r2SCAN+rVV10 gives the reaction Hthd → thd* + H* (by O-H scission, with the H going to the surface's N; Hthd = 2,2,6,6-tetramethyl-3,5-heptanedione (enol)) on TiN (100), bare (1.78 nm² cell) a length of the new H-N bond in the product of 1.03 Å.